Computed values

Compound & Space group & System & Functional & Remark & Net magnetic moment [μB per atom] \\
\hline
wurtzite MnTe & No. 186 & biaxially strained by -2% in the (10-10) plane & GGA-PBEsol & not the ground state & 2.45 \\